DFT results

Formula  Space group  System  Theory  Result
Hf3Te2  I4/mmm  -  vdW-DF2  density of states within about 0.2 eV of the Fermi level 0.652 states/eV per atom
NiAs-type NbS  -  -  optB88-vdW  density of states within about 0.2 eV of the Fermi level 0.703 states/eV per atom; mean Fermi velocity 4.987 10⁵ m/s
In2AgBa  R3m  -  r2SCAN  density of states within about 0.2 eV of the Fermi level 0.466 states/eV per atom; mean Fermi velocity 6.047 10⁵ m/s; Drude plasma energy (mean over directions) 4.335 eV; Drude plasma energy (in the basal plane) 4.798 eV; Drude plasma energy (along c) 3.213 eV; resistivity times mean free path, ρλ (mean over directions) 20.36 10⁻¹⁶ Ω m²
ordered Ta0.5Nb1.5Ni  Fmm2  -  PBEsol  density of states within about 0.2 eV of the Fermi level 1.131 states/eV per atom; shear modulus (Hill average) 70.81 GPa; Young's modulus (Hill average) 191.4 GPa; Poisson's ratio (Hill average) 0.351; longitudinal speed of sound in a polycrystal 5.431 km/s; transverse speed of sound in a polycrystal 2.599 km/s
Au2RhBa  R-3m  -  PBEsol  density of states within about 0.2 eV of the Fermi level 0.632 states/eV per atom; mean Fermi velocity 4.611 10⁵ m/s; shear modulus (Hill average) 27.01 GPa; Young's modulus (Hill average) 71.37 GPa; elastic constant C11 165.0 GPa; elastic constant C12 58.89 GPa
FeB-type TiSi  -  +0.5% biaxial strain in the (001) plane  PBEsol  density of states within about 0.2 eV of the Fermi level 0.299 states/eV per atom; energy relative to the unstrained cell 0.740 meV/atom; mean in-plane stress, positive in tension 1.648 GPa
PtBaGe3  I4mm  -  PBEsol  density of states within about 0.2 eV of the Fermi level 0.348 states/eV per atom; Drude plasma energy (mean over directions) 4.578 eV; Drude plasma energy (in the basal plane) 4.859 eV; Drude plasma energy (along c) 3.954 eV; resistivity times mean free path, ρλ (mean over directions) 18.32 10⁻¹⁶ Ω m²; resistivity times mean free path, ρλ (in the basal plane) 16.92 10⁻¹⁶ Ω m²
Al2ZnAgLa  Imm2  -  PBEsol  density of states within about 0.2 eV of the Fermi level 0.483 states/eV per atom; shear modulus (Hill average) 42.41 GPa; Young's modulus (Hill average) 108.5 GPa; Drude plasma energy (mean over directions) 4.720 eV; resistivity times mean free path, ρλ (mean over directions) 14.58 10⁻¹⁶ Ω m²; Poisson's ratio (Hill average) 0.279
A15 IrMo3  -  -  AM05  density of states within about 0.2 eV of the Fermi level 1.094 states/eV per atom
PdLa3Ba  Pm-3m  -  WC  density of states within about 0.2 eV of the Fermi level 2.328 states/eV per atom
Al2In3Sb3As2  R3m  at 1.5 GPa  AM05  density of states within about 0.2 eV of the Fermi level 0.034 states/eV per atom
MoVN  Imma  -  HSEsol  density of states within about 0.2 eV of the Fermi level 0.277 states/eV per atom